Compound & Space group & Case & Method & Calculated E$_{g}$ [eV] & experiment \\
\hline
hexagonal AlN & P6$_{3}$/mmc, No. 194 & - & GW (G0W0 from PBE) & 6.22 & AlN (wurtzite, P63mc): band gap = 6.2 eV (298 K) \\
orthorhombic Ga$_{3}$PAsSb & Imm2, No. 44 & on the lattice of Al3PAsSb & HSE06 & 1.01 & - \\
NaBiTeSe & P3m1 & P3m1 order with 67% unlike pairs & HSE06@PBE & 1.41 & - \\
rhombohedral ordered Sc$_{0.6}$Ga$_{0.4}$N & R$\bar{3}$m, No. 166 & on the lattice of Sc3In2N5 & WC & 0.96 & - \\
cubic Sr$_{3}$CdF$_{8}$ & Pm$\bar{3}$m, No. 221 & on the lattice of Ca3CdF8 & GLLB-SC & 9.51 & - \\
trigonal ordered In$_{0.25}$Ga$_{0.625}$Al$_{0.125}$N & P3m1, No. 156 & - & PBE & 0.54 & - \\
NdAuSn & P63mc & - & r²SCAN+D3(BJ) & 0.00 & - \\
tetragonal Ti$_{2}$CO$_{2}$ & I$\bar{4}$m2, No. 119 & - & LDA & 0.70 & - \\
rhombohedral Na$_{2}$HCl & R$\bar{3}$m, No. 166 & - & HSE06@PBE & 5.08 & - \\
trigonal AlGa$_{5}$N$_{6}$ & P31m, No. 157 & - & PBE & 2.10 & - \\
orthorhombic ordered Sn$_{0.25}$Si$_{0.75}$O$_{2}$ & Fmm2, No. 42 & at 3 GPa & LDA & 3.33 & - \\
rhombohedral ordered RuGe$_{0.125}$Si$_{0.875}$ & R3, No. 146 & on the lattice of Co8GeSi7 & PBEsol & 0.18 & - \\
monoclinic ordered CoNiGe$_{0.75}$Si$_{1.25}$ & Pm, No. 6 & - & RPBE & 0.00 & - \\
tetragonal ordered Hf$_{0.5}$Zr$_{0.25}$Ti$_{0.25}$S$_{2}$ & P$\bar{4}$2m, No. 111 & - & PBE & 0.65 & - \\
InAl2Sb3 & P3m1 & - & r2SCAN & 1.11 & - \\
GaAl2P3 & I-4m2 & +1% biaxial strain in the (100) plane & GW (G0W0 from PBEsol) & 2.19 & - \\
rhombohedral Ag$_{2}$GeWSe$_{6}$ & R3, No. 146 & - & PBEsol & 0.00 & - \\
SiSSe & P3m1 & - & GW (G0W0 from PBE) & 1.41 & - \\
monoclinic AgCu$_{2}$Sn & Pm, No. 6 & - & revPBE+D3(BJ) & 0.00 & - \\
ZrGeO4 & Cmmm & - & HSE06@PBE & 3.23 & - \\
trigonal Ni$_{2}$PCl & P3m1, No. 156 & - & r2SCAN & 0.00 & - \\
monoclinic ordered Hf$_{0.5}$Zr$_{0.5}$O$_{2}$ & Pc, No. 7 & - & HSE06@PBE & 6.04 & - \\
PtPd & Pm-3m & - & LDA & 0.00 & - \\
FeCo3Se8 & R-3 & - & PBE+U & 0.00 & - \\